Simulation summary

| compound | symmetry | functional | remark | ΔH$_{mix}$ relative to Co$_{5}$Te$_{6}$ (R-3) and Mn$_{5}$Te$_{6}$ (R-3) [meV atom⁻¹] |
|---|---|---|---|---|
| Mn$_{3}$Co$_{2}$Te$_{6}$ | R-3 | LDA | doubtful: it includes the strain energy of another functional's geometry | 9.939 |
| Mn$_{4}$CoTe$_{6}$ | R-3 | HSE06 | doubtful: the reference from which the result counts may be unsound | -37.29 |